At the GGA-PBEsol level, Li3Au4Zn (space group P4/mmm) shows a formation energy from the elements of -0.44 eV atom⁻¹.
According to GAM, TaNbAs4 (space group Cm) has a formation energy from the elements of -0.14 eV atom⁻¹.
At the GGA-PBEsol level, ScHf<sub>3</sub>Nb<sub>2</sub> (space group P-62m, no. 189) shows a formation energy from the elements of 0.14 eV atom⁻¹.
According to HSE06, Al2Ga2As3Sb (space group Amm2) has a formation energy from the elements of -0.45 eV atom⁻¹.
According to r²SCAN, Ca<sub>6</sub>Mg<sub>2</sub>Cu<sub>3</sub>Ag (space group I4mm, no. 107) has a formation energy from the elements of -0.06 eV atom⁻¹.
According to r²SCAN, Rb2MoOBr5 (space group I4mm) has a formation energy from the elements of -1.62 eV atom⁻¹.
According to GGA-PBEsol, La<sub>2</sub>PbSnO<sub>6</sub> (space group R-3, no. 148) has a formation energy from the elements of -2.42 eV atom⁻¹.
At the GGA-PBEsol level, TaAuAl (space group P4/nmm, no. 129) shows a formation energy from the elements of -0.26 eV atom⁻¹.
At the rVV10 level, Ga4TeSe2S (space group Pm) shows a formation energy from the elements of -0.53 eV atom⁻¹.
According to r2SCAN+D3(BJ), Li2ZnBr4 (space group P-42m) has a formation energy from the elements of -1.59 eV atom⁻¹.
At the HSE06 level, Cd<sub>4</sub>Te<sub>3</sub>O (space group P-43m, no. 215) (remark: doubtful: it includes the strain energy of another functional's geometry) shows a formation energy from the elements of -0.57 eV atom⁻¹.
According to HSE06, La<sub>2</sub>CdCu (space group P4/mmm, no. 123) has a formation energy from the elements of -0.25 eV atom⁻¹.